Relaxed structures from a DFT study of interstitial O near the interface of Al2SiO5 on GaN(0001)

They can include metastable forms and reference structures, such as a clean host or a free molecule. Learned potentials proposed many of the starting structures, and made any amorphous part.

A periodic cell (Al60Ga150H8N150O153Si30, charge +1, net moment 1 μB), relaxed in HSE06:
551
Lattice="11.037 11.47 0 -11.92 11.47 0 0.5053 -0.5656 23.5528" pbc="T T T"
N 7.237 8.611 0.048
N -10.485 10.136 0.047
N 0.993 10.146 0.045
N -8.335 12.398 0.044
N 3.145 12.403 0.032
N 0.468 1.667 0.073
N 2.695 3.971 0.117
N -3.406 5.554 0.084
N -1.197 7.851 0.071
N -4.243 8.604 0.051
N -2.101 10.875 0.081
N 9.378 10.875 0.077
N 0.025 13.139 0.061
N 2.253 15.438 0.092
N -3.846 17.025 0.081
N -1.637 19.319 0.071
Ga 3.637 7.549 0.524
Ga -3.462 12.199 0.494
Ga 8.015 12.2 0.493
Ga -6.53 12.966 0.487
Ga 4.941 12.969 0.494
Ga -4.343 15.205 0.544
Ga 7.128 15.205 0.545
Ga 3.194 19.005 0.531
Ga -0.8 3.01 0.637
Ga 1.407 5.32 0.61
Ga -1.61 6.013 0.612
Ga -4.788 6.826 0.626
Ga -5.63 9.833 0.56
Ga 5.849 9.841 0.556
Ga -8.661 10.548 0.585
Ga 2.817 10.566 0.588
Ga -1.236 14.478 0.643
Ga -7.396 15.997 0.561
Ga 4.065 15.986 0.58
Ga 0.976 16.77 0.63
Ga -2.045 17.479 0.614
Ga -5.22 18.303 0.619
Ga 0.581 8.346 0.655
Ga -2.546 9.086 0.724
Ga -11.814 11.374 0.711
Ga -0.336 11.388 0.715
Ga -9.681 13.658 0.69
Ga 1.799 13.668 0.689
Ga 0.144 19.801 0.659
Ga -2.984 20.555 0.721
N -3.878 3.741 2.516
N -7.863 7.56 2.532
N 3.618 7.575 2.525
N -5.632 9.882 2.529
N 5.849 9.889 2.524
N -3.452 12.161 2.48
N 8.032 12.164 2.479
N -6.518 12.917 2.473
N 4.956 12.919 2.477
N -4.325 15.212 2.517
N -0.793 2.987 2.587
N 1.418 5.317 2.579
N -1.652 6.042 2.574
N -4.755 6.81 2.583
N 0.558 8.345 2.588
N -2.533 9.102 2.64
N -8.723 10.612 2.55
N 2.757 10.626 2.551
N -11.824 11.375 2.63
N -0.35 11.386 2.632
N -9.625 13.675 2.643
N 1.849 13.666 2.613
N -1.235 14.453 2.59
N -7.393 15.983 2.551
N 4.069 15.968 2.552
N 0.984 16.766 2.582
N -2.096 17.511 2.572
N -5.192 18.287 2.578
N 0.12 19.803 2.592
N -2.971 20.573 2.637
Ga 2.757 4.036 3.045
Ga 0.502 1.694 3.22
Ga -2.573 2.47 3.175
Ga -0.344 4.769 3.205
Ga -3.435 5.526 3.179
Ga -6.533 6.286 3.167
Ga 4.953 6.315 3.152
Ga 1.888 7.092 3.216
Ga -1.206 7.822 3.229
Ga -4.323 8.593 3.203
Ga 7.158 8.603 3.195
Ga -7.396 9.332 3.172
Ga 4.083 9.356 3.169
Ga -10.475 10.11 3.236
Ga 1.004 10.131 3.229
Ga -2.129 10.9 3.221
Ga 9.346 10.899 3.221
Ga -5.202 11.654 3.17
Ga 6.274 11.664 3.166
Ga -8.256 12.374 3.165
Ga 3.203 12.403 3.192
Ga 0.085 13.177 3.245
Ga -3.009 13.939 3.169
Ga -6.081 14.694 3.153
Ga 5.391 14.701 3.159
Ga 2.309 15.47 3.191
Ga -0.778 16.239 3.211
Ga -3.873 16.998 3.177
Ga 1.443 18.53 3.231
Ga -1.646 19.287 3.23
N -2.541 2.465 5.136
O 2.763 4.078 5.06
N -3.422 5.521 5.138
N -6.525 6.284 5.126
N 4.945 6.315 5.114
N 7.157 8.605 5.147
N -7.403 9.343 5.137
N 4.075 9.367 5.135
N -5.208 11.654 5.136
N 6.285 11.66 5.128
N -8.281 12.39 5.13
N -3.005 13.933 5.127
N -6.11 14.694 5.122
N 5.399 14.7 5.118
N 2.303 15.46 5.149
N -3.881 16.991 5.137
N 0.537 1.693 5.173
N -0.315 4.747 5.159
N 1.88 7.088 5.162
N -1.204 7.826 5.177
N -4.319 8.591 5.156
N -10.489 10.118 5.187
N 0.99 10.137 5.176
N -2.115 10.891 5.167
N 9.366 10.894 5.166
N 3.192 12.409 5.151
N 0.094 13.172 5.19
N -0.78 16.229 5.156
N 1.428 18.529 5.176
N -1.654 19.297 5.176
Ga 2.318 2.202 5.611
Ga 0.091 -0.109 5.835
Ga -0.785 2.967 5.805
Ga -3.879 3.735 5.764
Ga 4.599 4.562 5.777
Ga 1.377 5.364 5.802
Ga -1.664 6.038 5.778
Ga -4.767 6.796 5.765
Ga 6.724 6.819 5.758
Ga -7.832 7.553 5.79
Ga 3.651 7.598 5.796
Ga 0.55 8.372 5.821
Ga -2.554 9.1 5.792
Ga 8.926 9.099 5.79
Ga -5.648 9.858 5.789
Ga 5.833 9.879 5.784
Ga -8.721 10.59 5.823
Ga 2.757 10.634 5.815
Ga -0.35 11.391 5.825
Ga -3.438 12.158 5.789
Ga 8.043 12.16 5.798
Ga -6.535 12.913 5.796
Ga 4.953 12.929 5.775
Ga 1.868 13.683 5.806
Ga -1.237 14.449 5.783
Ga -4.32 15.203 5.767
Ga 4.071 15.975 5.766
Ga 0.99 16.737 5.79
Ga -2.104 17.503 5.774
Ga 0.114 19.801 5.829
N 2.441 2.746 7.421
N -3.877 3.729 7.716
N 4.576 4.599 7.7
N 1.405 5.399 7.719
N -1.639 6.027 7.717
N -4.768 6.789 7.715
N 6.726 6.816 7.703
N -7.828 7.512 7.733
N 3.649 7.592 7.739
N -2.547 9.092 7.744
N 8.918 9.069 7.741
N -5.65 9.856 7.743
N 5.828 9.876 7.738
N -3.425 12.155 7.736
N 8.055 12.153 7.749
N -6.567 12.91 7.744
N 4.941 12.93 7.722
N -1.235 14.446 7.731
N -4.337 15.191 7.717
N 4.063 15.962 7.717
N 0.989 16.73 7.736
N -2.097 17.495 7.714
N -0.765 2.953 7.755
N 0.552 8.405 7.769
N -8.715 10.499 7.78
N 2.744 10.628 7.779
N 11.072 11.29 7.793
N -0.361 11.39 7.787
N 1.859 13.673 7.775
N 0.12 19.801 7.779
Ga -3.423 5.528 8.307
Ga -5.188 11.653 8.347
Ga 6.271 11.67 8.349
Ga -3.874 16.996 8.304
Ga -2.559 2.474 8.385
Ga 2.821 4.31 8.411
Ga -0.318 4.752 8.373
Ga -6.524 6.25 8.397
Ga 4.988 6.353 8.407
Ga 1.877 7.153 8.398
Ga -1.205 7.824 8.358
Ga -4.317 8.571 8.361
Ga 7.152 8.586 8.361
Ga -7.385 9.246 8.435
Ga 4.072 9.357 8.427
Ga 9.306 10.82 8.441
Ga -2.128 10.867 8.42
Ga 3.198 12.402 8.408
Ga 0.076 13.176 8.39
N -9.702 13.287 8.367
Ga -2.99 13.941 8.373
Ga -6.115 14.709 8.375
Ga 5.38 14.71 8.362
Ga 2.31 15.469 8.389
Ga -0.772 16.223 8.354
Ga 1.446 18.506 8.386
Ga -1.653 19.277 8.362
Ga 0.328 1.555 8.527
Ga -10.494 10.102 8.485
Ga 0.983 10.171 8.472
Ga -8.17 12.157 8.546
N -3.4 5.538 10.229
N -3.856 17.009 10.228
N -2.547 2.487 10.341
N 2.746 4.046 10.322
N -0.308 4.741 10.314
N 1.888 7.068 10.322
N -1.169 7.806 10.291
N -4.329 8.559 10.301
N 7.131 8.561 10.296
N -5.193 11.685 10.264
N 6.266 11.693 10.271
N -2.976 13.959 10.33
N -6.12 14.724 10.312
N 5.369 14.728 10.307
N -0.758 16.218 10.302
N 1.454 18.507 10.317
N -1.621 19.27 10.298
N 0.412 1.646 10.448
N 4.939 6.268 10.357
N -7.392 9.256 10.384
N 4.066 9.305 10.377
N 9.291 10.831 10.421
N -2.164 10.856 10.396
N 3.197 12.387 10.377
N 0.059 13.164 10.352
N 2.296 15.469 10.356
N 4.507 17.706 10.352
N -10.501 10.15 10.5
N 0.976 10.179 10.482
N -8.223 12.288 10.479
Ga 2.283 2.171 10.701
Ga -2.096 17.497 10.848
Ga -3.892 3.792 10.859
Ga -1.646 6.035 10.851
Ga -4.756 6.767 10.883
Ga 6.719 6.775 10.895
Ga 0.572 8.335 10.947
Ga -5.627 9.872 10.902
Ga 5.841 9.882 10.9
Ga 4.961 12.934 10.941
Ga 1.842 13.672 10.885
Ga -4.329 15.257 10.853
Ga 0.135 19.768 10.944
Ga -0.809 3.005 11.024
Ga 4.499 4.511 11.049
Ga 1.426 5.309 10.974
Ga -2.563 9.016 10.995
Ga 8.894 8.995 11.01
Ga -0.436 11.412 11.046
Ga -3.473 12.181 10.963
Ga 7.992 12.176 10.975
Ga -6.488 12.915 10.978
Ga -1.225 14.473 10.976
Ga 4.053 15.964 11.044
Ga 0.984 16.758 10.961
Ga 3.633 7.53 11.111
Ga 2.812 10.598 11.113
Ga 11.023 11.356 11.108
Ga 3.201 18.957 11.111
Ga -8.653 10.52 11.174
H -2.429 8.669 12.481
H -2.93 20.079 12.491
O 2.231 2.112 12.642
O 6.019 10.333 12.61
O -5.467 10.385 12.601
O -3.905 3.826 12.706
O -1.685 5.672 12.693
O -4.626 6.4 12.667
O 1.79 13.555 12.744
O -4.347 15.301 12.699
O -2.133 17.138 12.691
O -5.079 17.871 12.676
O 0.94 8.194 12.751
O -3.568 12.563 12.829
O 7.912 12.554 12.842
O -6.451 13.308 12.814
O 5.019 13.287 12.8
O 0.511 19.631 12.752
O -0.389 0.353 12.939
O -0.389 3.164 12.905
O 4.146 4.168 12.902
O 1.174 5.46 12.864
O 3.551 7.079 12.882
O -8.174 10.26 12.922
O 3.294 10.452 12.879
O -0.835 11.847 12.897
O -0.821 14.624 12.878
O 3.715 15.615 12.914
O 0.728 16.908 12.859
O 3.118 18.487 12.878
Al -4.799 13.74 13.426
Al 6.674 13.73 13.42
Al 0.648 1.784 13.472
Al -0.348 4.836 13.503
Al -3.281 5.429 13.505
Al 0.173 13.248 13.514
Al -0.797 16.295 13.493
Al -3.726 16.899 13.503
Al -8.09 13.699 13.551
Al 3.424 13.71 13.6
Al 2.153 6.65 13.796
Al 1.705 18.099 13.787
Al -2.416 11.657 13.882
Al 9.069 11.657 13.905
O -3.339 10.094 13.998
O 8.15 10.09 14.014
Si -5.026 10.085 14.085
Si 6.464 10.07 14.096
Si 0.548 8.822 14.185
Si 0.104 20.261 14.183
Al -5.124 7.041 14.263
Al 6.348 7.029 14.282
Si 4.268 4.745 14.439
O 1.336 10.201 14.446
Si -8.618 10.744 14.374
Si 2.868 10.801 14.377
Si 3.837 16.231 14.441
O -0.985 8.88 14.49
O -10.164 10.178 14.459
O -8.481 12.319 14.541
O -1.432 20.301 14.473
O -3.353 7.037 14.608
O -5.538 8.648 14.58
O 5.956 8.64 14.618
O 3.014 12.369 14.645
O -3.801 18.491 14.619
O 5.551 5.581 14.831
Al -2.649 8.635 14.845
O 5.118 17.07 14.825
O -2.694 4.486 14.873
Al 8.828 8.619 14.851
O -3.138 15.946 14.863
O 2.952 5.507 15.099
O 1.162 7.543 15.072
O -4.783 13.872 15.097
O 6.693 13.87 15.092
O -7.86 14.696 15.107
O 3.66 14.718 15.133
O 2.51 16.968 15.101
O 0.722 18.989 15.074
O 0.818 1.741 15.151
O -5.437 11.176 15.168
O 6.047 11.177 15.161
O 0.34 13.194 15.185
O -0.276 5.265 15.273
O -0.723 16.718 15.268
O -2.198 12.225 15.46
O 9.305 12.223 15.482
O -7.928 10.287 15.846
O 3.559 10.287 15.834
Si -1.702 4.771 16.037
Si -2.15 16.23 16.031
Al 0.105 6.773 16.431
O -2.882 9.233 16.412
O 8.62 9.23 16.418
Al -0.335 18.227 16.431
Al 1.073 0.847 16.541
Al -6.312 11.102 16.646
Al 5.179 11.094 16.643
Al 0.644 12.323 16.579
Si -5.235 13.908 16.585
Si 6.249 13.91 16.584
Al -8.282 13.894 16.744
Al 3.218 13.868 16.74
O -6.608 12.999 16.83
O 4.887 12.987 16.838
O -1.361 3.393 16.872
O -10.703 10.606 16.891
O 0.784 10.605 16.884
O -1.818 14.847 16.862
O 1.775 3.526 16.984
Al 2.779 5.059 16.964
O -1.779 6.129 16.957
Al -2.427 12.823 17.007
Al 9.061 12.824 17.025
O 1.318 14.985 16.974
Al 2.331 16.507 16.966
O -2.223 17.585 16.956
O -5.305 15.357 17.234
O 6.163 15.358 17.23
O -9.217 12.469 17.263
O 2.27 12.465 17.302
O 1.469 6.199 17.417
O -0.306 8.175 17.387
Al 2.666 10.65 17.383
Al -8.823 10.655 17.385
O 1.027 17.656 17.422
O -0.746 19.634 17.384
O -4.138 13.081 17.543
O 7.351 13.09 17.543
Al 0.24 3.253 17.713
O 4.019 3.905 17.731
O 3.894 6.623 17.698
Al -0.215 14.72 17.705
O 3.565 15.353 17.743
O 3.452 18.082 17.702
O -4.769 6.779 17.759
O 6.71 6.779 17.752
Si -3.336 9.703 17.83
Si 8.154 9.7 17.832
O -4.946 10.137 17.774
O 6.545 10.136 17.768
O -0.163 1.399 17.873
O -0.613 12.867 17.879
Si 0.405 9.443 17.967
Si -0.038 20.903 17.965
Al -3.044 6.74 18.229
O -9.446 9.062 18.184
O 2.034 9.068 18.189
O -7.267 10.816 18.211
O 4.223 10.804 18.203
O -2.546 11.188 18.224
O 8.939 11.189 18.232
Al -3.484 18.206 18.228
Al 2.416 7.338 18.448
Al 1.974 18.799 18.448
Si -6.163 6.897 18.537
Si 5.319 6.904 18.532
Al -6.357 15.56 18.597
Al 5.113 15.552 18.598
O -3.027 8.448 18.817
O 8.452 8.444 18.82
O -0.149 4.096 19.184
Al -6.043 10.061 19.215
Al 5.448 10.066 19.214
O -0.224 10.207 19.205
Al -1.166 11.626 19.247
Al 10.325 11.622 19.248
O -0.605 15.574 19.165
O -0.664 21.667 19.208
O -2.633 5.316 19.27
O -6.517 8.304 19.288
O 4.969 8.309 19.286
O -3.086 16.787 19.276
Al -4.383 13.205 19.398
Al 7.098 13.204 19.398
O -2.311 2.548 19.471
O -2.76 14.021 19.47
O 5.372 5.589 19.558
O 5.756 14.291 19.648
O 4.928 17.051 19.56
Si -1.71 4.094 19.667
O -5.731 14.291 19.651
Si -2.156 15.566 19.666
O 2.072 6.96 20.048
O -4.82 11.556 19.981
O 6.657 11.554 19.974
O 1.629 18.44 20.055
O -0.784 0.908 20.899
O -1.233 12.376 20.899
O -6.129 10.023 21.078
O 5.348 10.029 21.078
O 1.423 2.573 21.331
O -1.354 3.825 21.298
O 2.325 4.732 21.332
O -2.087 7.301 21.314
O -10.175 11.101 21.32
O 1.304 11.102 21.312
O 7.22 13.449 21.349
O 0.977 14.043 21.318
O -1.792 15.293 21.294
O 1.88 16.2 21.317
O -2.528 18.776 21.314
O -5.128 7.49 21.355
O 6.35 7.498 21.355
O -8.551 9.046 21.377
O 2.921 9.039 21.374
O -3.444 9.843 21.354
O 8.034 9.851 21.351
O -4.26 13.459 21.35
O -7.314 14.099 21.436
O 4.168 14.097 21.423
Al -2.042 2.149 21.524
Al -5.818 5.872 21.512
Al 5.661 5.881 21.504
O 0.303 6.039 21.486
Si 2.407 6.365 21.498
O 4.044 6.684 21.515
Al -6.871 8.433 21.524
Al 4.606 8.441 21.525
O 0.23 8.655 21.465
Si -4.724 10.794 21.478
Si 6.753 10.801 21.479
Al -2.483 13.62 21.526
Si -5.681 14.412 21.511
Si 5.798 14.41 21.515
O -5.234 15.955 21.51
O 6.253 15.952 21.509
O -0.143 17.505 21.484
Si 1.967 17.829 21.499
O 3.603 18.149 21.514
O -0.21 20.123 21.465
Al 0.461 4.239 21.571
Al 0.023 15.707 21.581
Al -3.552 8.129 21.703
Al 7.929 8.137 21.699
Al 0.832 0.995 21.764
Al 3.048 3.215 21.813
Si -9.959 9.592 21.824
Si 1.517 9.598 21.823
Al 0.389 12.467 21.757
Al 2.607 14.683 21.799
Si -0.603 7.323 21.868
Si -1.043 18.79 21.868
H -2.941 5.001 22.618
H -1.593 10.229 22.617
H 9.883 10.229 22.613
H -7.889 11.836 22.578
H 3.599 11.841 22.566
H -3.377 16.471 22.616
N -4.743 11.128 23.252
N 6.736 11.132 23.253
N -2.012 1.935 23.426
N 2.312 6.536 23.376
N -2.455 13.405 23.428
N -5.602 14.164 23.423
N 5.874 14.164 23.421
N 1.872 17.996 23.376
N 0.209 4.178 23.518
N -6.006 5.716 23.536
N 5.474 5.726 23.536
N -6.847 8.74 23.497
N 4.63 8.75 23.495
N -0.23 15.645 23.521
